Calculated properties

[r2SCAN molecular dynamics] Si(110), with one H on each top Si atom, then modified (H replaced by F: 4.8 per nm²), recoil ejection of SiF from the surface, kick along the outward normal to the group SiF as a whole, which has 3 Si-Si bonds to the surface and whose Si lies 1.29 Å below the highest atom, 1.25 nm² cell at 0 K, one trajectory after a recoil of 9.502 eV: magnetic moment enclosed by the atom-centred spheres of the SiF at a simulation time of 101.49 fs = 0.14 μ_B